Simulation summary

Formula  Space group  Theory  Remark  ΔH_f [eV atom⁻¹]
monoclinic silver gold sulfide AgAuS2  P21/c, No. 14  rev-vdW-DF2  doubtful: it includes the strain energy of another functional's geometry  -0.12
tetragonal strontium calcium sulfide SrCaS4  P4/nbm, No. 125  WC  doubtful: it includes the strain energy of another functional's geometry  -1.45
monoclinic BiSbSSe2  P2/m, No. 10  PET-OMat-S+D3(BJ) (machine-learned potential)  -  -0.37
Li2CdSiSe4  I-42m  rMS-RPBEl  -  -0.81